Calculated properties

## a-InGaZnO (In:Ga:Zn = 1:1:4), O atom (neighbours Zn at 1.90 Å (which has 4 O), Zn at 1.99 Å (4 O), In at 2.16 Å (6 O); 3.13 Å from the defect) at interstitial H (charge -1; as H on metal; nearest metals Zn at 1.7 Å, In at 1.9 Å, Zn at 2.5 Å, In at 2.9 Å and Zn at 3.2 Å)
HSE06 on r2SCAN geometries results
remark: such values missed their lab check; a learned potential made the glass; usually not the lowest form at this charge; the sign means little, as η is near 1
¹⁷O C_Q: 4.80 MHz
quadrupolar asymmetry: 0.95

## ScAl3 (Pm-3m), Si replacing Al at the coherent twin interface with (111) twin plane, mirror twin
r2SCAN (VASP) results
V_rel (far from the fault): -3.0 Å^3

## conversion of the adsorbed amidinate complex Al(Me-amd)I2 to surface-bound Al(Me-amd)I and I species on CoAl(110) terminated by a mixed aluminum–cobalt layer, Me-amd: N,N'-dimethylacetamidinate
harmonic transition-state theory on RPBE//rev-vdW-DF2 results
remark: an adsorbate has partly split
log10 of the forward rate constant in s⁻¹ at 200 °C: 11.2
log10 of the forward rate constant in s⁻¹ at 300 °C: 11.5
log10 of the forward rate constant in s⁻¹ at 400 °C: 11.6

## isolated system of one neutral boron atom and one neutral cadmium atom, lowest-energy state found, ratio of the interatomic potential to the unscreened nuclear repulsion
scalar-relativistic r2SCAN results
remark: not checked against measurements
screening function of the repulsive pair potential at 0.9 Å: 0.0170
screening function of the repulsive pair potential at 1 Å: 0.0119
screening function of the repulsive pair potential at 1.1 Å: 0.00854
screening function of the repulsive pair potential at 1.2 Å: 0.00612
screening function of the repulsive pair potential at 1.3 Å: 0.00435
screening function of the repulsive pair potential at 1.4 Å: 0.00304

## (2×1)-reconstructed Si(100) surface with each dimer atom capped by one F, C atom (in CH3AlCl; bonded to 3 H and Al) of reacted AlMe2Cl (split into CH3AlClF (with F from the slab, on F) and CH3 (on Si)), θ = 0.85 nm⁻²
r2SCAN ΔSCF on r2SCAN+rVV10 geometries results
remark: its lab check passed, but had no case like this; other products may be lower
C 1s XPS binding energy referred to the vacuum level of the surface before adsorption and calibrated to a single measured peak: 289.76 eV

## CH3CHO adsorbed on Ni-terminated δ-Ni2Si(100) (axes b < a < c)
RPBE//rev-vdW-DF2 results
remark: the same calculation in rev-vdW-DF2 missed its lab check
energy of adsorption (negative = exothermic): -0.34 eV
formation energy referenced to gas-phase CH4, H2O and H2: 2.37 eV

## HfO2 (Pca21), N on O's site, charge +2, spin 1/2, on the O site with 3 Hf at a mean 2.10 Å, about C1 symmetry, nucleus: Hf with 7 O at 2.03 to 2.42 Å, 3.22 Å from the atom with the most spin
DD-PBE0 on HSE06 geometries results
remark: the electron may be partly the host's own; the isotropic part lacks core polarization
isotropic hyperfine coupling constant of ¹⁷⁷Hf: 18.7 MHz
¹⁷⁷Hf dipolar HFC A_dip (A∥ = A_iso + 2A_dip): 2.14 MHz

## Si2ON2 (Cmc2_1), point defect Cu_Si
DFT-HSE06 results
dNN(Cu–O) at q = -2: 1.85 Å
off-center distance of the Cu dopant, charge state -2: 0.22 Å
dNN(Cu–N) at q = -3: 1.94 Å
off-center distance of the Cu dopant, charge state -3: 0.10 Å

## wurtzite-type CoO(0001) surface with a bridging OH coverage of 5.7 nm⁻² (model of the native oxide of Co), reaction RuCp2 → C10H9Ru* + H* (by C-H scission, and then H2O leaves to the gas, taking the surface's OH with it; RuCp2 = bis(cyclopentadienyl)ruthenium), 10 Pa gas pressure, 1.40 nm² cell
transition-state theory on optB88-vdW//r2SCAN+rVV10 results
remark: r2SCAN+rVV10 missed its lab check on sticking probabilities; a higher saddle may lie on the way; an unconfirmed saddle; from a constrained structure, not a true saddle; this method nearly closes the oxide's gap
Arrhenius activation energy Ea with the adsorbed state as initial state, T = 250 °C: 0.62 eV
log10 k_fwd (k_fwd in s⁻¹, adsorbed reactant) at 250 °C: 6.7
log10(k_rev/s⁻¹) at 250 °C: 8.9
log10 of the reaction probability at 250 °C: -3.4

## the reaction NH3* → NH2* + H* on Ir(111) precovered with 1.9 (MeCp) per nm², 1.61 nm² cell
rev-vdW-DF2 results
remark: this method missed its lab check on clean surfaces' barriers; the clean surface's cell may differ in width
ΔΔE_TS (covered − clean, each vs. gas phase): 0.19 eV

## gas-phase dissociative ionization e⁻ + GaMe2(OMe) → GaMe(OMe) + CH3⁺ + 2 e⁻
PBE0-D3(BJ)//ωB97X-D3(BJ) results
remark: not checked against measurements
thermochemical threshold Eth(0 K): 13.07 eV

## wurtzite AlN (P6_3mc), point defect C_Al, q = -1
DFT-r2SCAN results
remark: such values missed their lab check, which had only other elements
mean initial-state Al 2p binding energy shift of 2 atoms at 2.2 Å from the defect centre, relative to the pristine crystal: -0.52 eV
mean initial-state Al 2p binding energy shift of 2 atoms at 2.7 Å from the defect centre, relative to the pristine crystal: -0.31 eV
mean initial-state Al 2p binding energy shift of 2 atoms at 3.1 Å from the defect centre, relative to the pristine crystal: -0.29 eV
mean initial-state Al 2p binding energy shift of 2 atoms at 3.2 Å from the defect centre, relative to the pristine crystal: -0.15 eV
Al 2p XPS binding energy shift from the pristine host (initial-state approximation, one atom 3.9 Å away from the defect center): -0.95 eV
mean initial-state Al 2p binding energy shift of 2 atoms at 4.0 Å from the defect centre, relative to the pristine crystal: -1.06 eV

## amorphous In-Ga-Zn oxide (In:Ga:Zn = 10:1:1), 12 O atoms (those within 4 Å of the defect) at an O vacancy (charge +2; the missing O was bonded to 3 In; nearest metals In at 1.7 Å, In at 2.3 Å, In at 2.4 Å, In at 3.1 Å and In at 3.3 Å)
DFT-r2SCAN results
remark: not checked against measurements; a learned potential made the glass; includes a lasting rearrangement of the glass; without the cell's charged background, about 0.2 eV higher per unit of positive charge
mean initial-state ΔEB(O 1s) relative to the same atoms with no defect: -0.01 eV

## a vacancy of O at the 180° domain wall on (010) in polar orthorhombic (Pca21) Hf0.5Zr0.5O2, with the tetragonal pattern reversed and the polar layers in register, which is locally Pbca, cations ordered in planes that alternate along c, charge +2, defect at (0.25, 0.75, 0.25) of the non-polar parent's cell, 3-fold O site, one defect per 53 Å² of wall
HSE06 on r2SCAN+rVV10 geometries results
remark: not checked against measurements; uncorrected for its images' field, which can attract the wall
defect-to-DW binding energy (positive means attraction): -0.002 eV
absolute value of the defect energy difference between the two domains: 0.000 eV

## amorphous form of InGaZnO4, O atom (bonded to 2 In, 1 Ga and 1 Zn; to 1 In, 1 Ga and 1 Zn without the defect; 2.45 Å from the defect) at an O vacancy (charge +2; the missing O was bonded to 3 In and 1 Zn; nearest metals In at 2.2 Å, In at 2.4 Å, Zn at 2.5 Å, In at 2.5 Å and Zn at 3.1 Å)
HSE06 on r2SCAN geometries results
remark: such values missed their lab check; a learned potential made the glass
¹⁷O C_Q: -2.20 MHz

## electron-induced loss of a singly charged bromine cation from gas-phase NHBr leaving neutral NH and 2 free electrons
B2GP-PLYP-D3(BJ)//ωB97X-D3(BJ) results
remark: not checked against measurements
thermochemical threshold Eth(0 K): 13.70 eV